Simulation summary

[DFT-PBEsol] tetragonal YC2 (I4/mmm): density of electronic states g(E) within roughly 0.2 eV on either side of the Fermi level = 0.247 states/eV per atom, average vF = 9.546 10⁵ m/s
[DFT-r2SCAN] Ru4NiAl5 (C2/m): shortest Al–X distance (X in the first shell) = 2.518 Å, distance from Al to its farthest first-shell neighbor = 3.037 Å
[DFT-HSE06] tetragonal Co4Zn3Sn (I4/mmm): volume per atom = 12.2 Å^3/atom
[DFT-PBEsol] cubic Fe8Co4SiGe3 (P-43m): magnetization M = 1.24 μB/atom
[DFT (LDA)] tetragonal Cu4STe3 (P4mm) (remark: doubtful: it includes the strain energy of another functional's geometry): ΔEf = -0.09 eV/atom
[DFT-r2SCAN] tetragonal HfTiMoCo (P4mm): density of electronic states g(E) within roughly 0.2 eV on either side of the Fermi level = 0.804 states/eV per atom, average vF = 3.685 10⁵ m/s, near-EF spin polarization = -1.31 %
[DFT (LDA)] trigonal Ba3SrPb2O6 (P-3m1) (remark: doubtful: it includes the strain energy of another functional's geometry): ΔEf = -2.43 eV/atom
[DFT-PBEsol] tetragonal SrPbBi2 (P4/mmm): ΔEf = -0.47 eV/atom